First-principles data

compound & space group & system & functional & remark & result \\
\hline
ordered MgS0.875Se0.125 & P3m1 & under uniaxial strain of -1% in the [0001] direction & PET-OMat-S (machine-learned potential) & - & strain energy 0.498 meV atom⁻¹; tension-positive uniaxial stress -0.662 GPa \\
CuAgS & Pnma & under uniaxial strain of +1% in the [010] direction & PET-OMAD-S+D3(BJ) (machine-learned potential) & doubtful: it relaxed to a cell whose proportions differ from the given one's by over 8% & strain energy 0.601 meV atom⁻¹; tension-positive uniaxial stress 1.237 GPa \\
Si2GeP4 & P21/m & under uniaxial strain of +1.5% in the [001] direction & r²SCAN & - & strain energy 1.097 meV atom⁻¹; tension-positive uniaxial stress 1.092 GPa \\
MoWTaP3 & P3m1 & +4.5% strain along the [0001] axis, no transverse cell relaxation & LDA & - & strain energy 41.93 meV atom⁻¹; tension-positive uniaxial stress 19.97 GPa \\
GaInPSb & R3m & +1.6% uniaxial strain along [0001], other dimensions held & PET-MAD-S 1.6 (machine-learned potential) & - & strain energy 2.432 meV atom⁻¹; tension-positive uniaxial stress 1.747 GPa \\
Al3CuAg & P3m1 & -1.6% (0001) biaxial strain & PET-OMat-S (machine-learned potential) & - & strain energy 4.398 meV atom⁻¹; direction-averaged in-plane stress σip (positive for tension) -2.695 GPa \\
ordered In0.2Ga0.4Al0.4Sb & Cm & +2.4% (010) biaxial strain, out-of-plane dimension fixed & PET-OMAD-S (machine-learned potential) & - & strain energy 11.65 meV atom⁻¹; direction-averaged in-plane stress σip (positive for tension) 2.482 GPa \\
BiK2CPO7 & P21/m & under uniaxial strain of +3% in the [100] direction & PBEsol & - & strain energy 1.251 meV atom⁻¹; tension-positive uniaxial stress 0.976 GPa \\
FeNi3 & R-3m & under uniaxial strain of -2.4% in the [0001] direction & EAM (force field) & - & strain energy 5.927 meV atom⁻¹; tension-positive uniaxial stress -7.212 GPa \\
ordered W0.5Mo0.5Se2 & - & atomically thin sheet, under an in-plane biaxial strain of +1% & GFN1-xTB (tight binding) & - & strain energy 2.122 meV atom⁻¹; mean in-plane 2D stress (positive = tensile) 1.043 N/m \\
ordered Cd1.5Zn1.5CTe & Cmm2 & +2.4% (001) biaxial strain & PET-OMAD-S (machine-learned potential) & - & strain energy 7.575 meV atom⁻¹; direction-averaged in-plane stress σip (positive for tension) 2.520 GPa \\
VNbTaN3 & P-6 & +3% (11-20) biaxial strain, out-of-plane dimension fixed & PET-OMat-S (machine-learned potential) & - & strain energy 36.36 meV atom⁻¹; direction-averaged in-plane stress σip (positive for tension) 16.48 GPa \\
InAlP2 & P3m1 & +2% biaxial strain in the (11-20) plane & PBEsol & - & strain energy 8.255 meV atom⁻¹; direction-averaged in-plane stress σip (positive for tension) 2.890 GPa \\
ordered Hg2Sn0.5Ge0.5Se4 & C2 & under uniaxial strain of +2.4% in the [010] direction & r²SCAN & - & strain energy 1.339 meV atom⁻¹; tension-positive uniaxial stress 0.641 GPa \\
ZnMg6O7 & C2/m & +1% (100) biaxial strain & SevenNet-l3i5 (machine-learned potential) & - & strain energy 1.911 meV atom⁻¹; direction-averaged in-plane stress σip (positive for tension) 3.125 GPa \\
InAuNiZr2 & Cmmm & under +2.4% shear between [001] and [010] & PET-OMat-S (machine-learned potential) & - & strain energy 2.107 meV atom⁻¹; tangential stress 1.473 GPa \\
ScAlO3 & Cm & +1.5% biaxial strain in the (100) plane & PET-OMat-S+D3(BJ) (machine-learned potential) & - & strain energy 3.207 meV atom⁻¹; direction-averaged in-plane stress σip (positive for tension) 3.096 GPa \\
ordered Cd0.25Zn0.75Te & P3m1 & under uniaxial strain of +0.5% in the [0001] direction & SevenNet-l3i5 (machine-learned potential) & - & strain energy 0.173 meV atom⁻¹; tension-positive uniaxial stress 0.348 GPa \\
CoMnAs4 & P2/m & +2% (001) biaxial strain, out-of-plane dimension fixed & SevenNet-0 (machine-learned potential) & - & strain energy 11.34 meV atom⁻¹; direction-averaged in-plane stress σip (positive for tension) 5.433 GPa \\
GeSi2N4 & Pm & -1.6% biaxial strain in the (100) plane & PET-OMat-S+D3(BJ) (machine-learned potential) & - & strain energy 7.365 meV atom⁻¹; direction-averaged in-plane stress σip (positive for tension) -6.794 GPa \\
ordered Hf0.5Zr0.5SSe & Pm & under uniaxial strain of +2.4% in the [010] direction & PBE+D3(BJ) & - & strain energy 4.737 meV atom⁻¹; tension-positive uniaxial stress 2.756 GPa \\
Ni2PtFe & P-6m2 & under uniaxial strain of +2.4% in the [1-100] direction & EAM (force field) & - & strain energy 2.518 meV atom⁻¹; tension-positive uniaxial stress 2.926 GPa \\
ordered In0.75Ga0.25Te0.5Se0.5 & P3m1 & +1.6% strain along the [11-20] axis, no transverse cell relaxation & SevenNet-l3i5+D3(BJ) (machine-learned potential) & - & strain energy 1.139 meV atom⁻¹; tension-positive uniaxial stress 0.724 GPa \\
NiCoFe2 & P4/mmm & -2.25% (001) biaxial strain, out-of-plane dimension fixed & PBE & doubtful & strain energy 15.35 meV atom⁻¹ \\
ordered GeSe0.5Te0.5 & Cm & under uniaxial strain of +1.5% in the [010] direction & SevenNet-0 (machine-learned potential) & - & strain energy 0.891 meV atom⁻¹; tension-positive uniaxial stress 0.723 GPa \\
trigonal Te & P3121 & +2% (0001) biaxial strain & PBE+D4 & - & strain energy 3.359 meV atom⁻¹; direction-averaged in-plane stress σip (positive for tension) 0.777 GPa \\
RuRhCo2Al4 & Pmm2 & +1.6% uniaxial strain along [010], other dimensions held & PET-OMat-S (machine-learned potential) & - & strain energy 3.226 meV atom⁻¹; tension-positive uniaxial stress 5.050 GPa \\
wurtzite MgTe & - & +1.5% (10-10) biaxial strain & PET-MAD-S 1.6 (machine-learned potential) & - & strain energy 2.606 meV atom⁻¹; direction-averaged in-plane stress σip (positive for tension) 0.788 GPa \\
ordered Si0.375Ge0.625 & Pmm2 & -0.75% (100) biaxial strain & GFN1-xTB (tight binding) & - & strain energy 1.178 meV atom⁻¹; direction-averaged in-plane stress σip (positive for tension) -1.075 GPa \\
Se & P3121 & -1.5% biaxial strain in the (0001) plane & PBE+D3(BJ) & - & strain energy 1.256 meV atom⁻¹; direction-averaged in-plane stress σip (positive for tension) -0.513 GPa \\
AlGa3In2N6 & Pm & -1.5% (001) biaxial strain & GFN1-xTB (tight binding) & - & strain energy 3.527 meV atom⁻¹; direction-averaged in-plane stress σip (positive for tension) -2.716 GPa \\
TiPrO3 & R-3c & +1% (0001) biaxial strain & PET-OMat-S (machine-learned potential) & - & strain energy 2.329 meV atom⁻¹; direction-averaged in-plane stress σip (positive for tension) 3.068 GPa \\